Calculated properties

With PBEsol, we obtain for TaNbO$_{5}$ (Pm) (+2.4% biaxial strain parallel to (001)) a volume of 14.2 Å³ per atom.

With r2SCAN+rVV10, we obtain for C8H8OSe2 (P-1) a volume of 10.7 Å³ per atom.

Calculations on HfTiN (P4/nmm) with HSE06 yield a volume of 13.6 Å³ per atom.

Calculations on LaCoSn$_{4}$ (Cmcm) with SG4 yield a volume of 22.7 Å³ per atom.